DFT results

bixbyite Sc₂O₃, Fᵢ defect; DD-RSH-CAM; d_NN(F–Sc) at q = -1 2.16 Å